Calculated properties

* O substituting for N at the Σ7 (21-30) twin boundary in WC-type TaN, most stable solute configuration, Γ = 1/0.90 atoms/nm²: DFT (r2SCAN) distance between the oxygen solute and its closest tantalum neighbor 2.13 Å, distance between the oxygen solute and its closest nitrogen neighbor 2.56 Å, Bader partial charge of the O impurity atom -1.32 e, Voronoi volume of the O solute 10.5 Å³